Simulation summary

We ran DFT-r2SCAN on an O vacancy near the interface of amorphous SiO2 on amorphous InGaZnO4 (2.2 Å into the amorphous InGaZnO4 from interface 1) (remark: one site in one model; a metastable level in HSE06; the glass itself may hold the carrier; the same calculation in HSE06 missed its lab check) and found that its transition level above valence band of amorphous InGaZnO4 (+1/0) is 0.99 eV.

We ran TASK on an O vacancy with added SH near the interface of amorphous Al2O3 on amorphous InGaZnO4 (0.2 Å into the amorphous InGaZnO4 from interface 1) (remark: one site in one model; the passivant doesn't stay bonded at the defect; the same calculation in HSE06 missed its lab check) and found that its transition level above valence band of amorphous InGaZnO4 (+3/+1) is 1.16 eV.

We ran DFT-r2SCAN on O vacancy near the amorphous HfO<sub>2</sub>/amorphous InGaZnO<sub>4</sub> interface (at a depth of 5.2 Å in amorphous InGaZnO<sub>4</sub> from interface 2, with 1 Ga and 2 In nearest neighbors) (remark: one site in one model; one charge is only metastable; the glass itself may hold the carrier; includes a wider rearrangement of the stack; not converged with the cell's size; a lower structure may be missing; the same calculation in HSE06 missed its lab check) and found that its transition level above valence band of amorphous InGaZnO4 (+2/0) is 1.79 eV.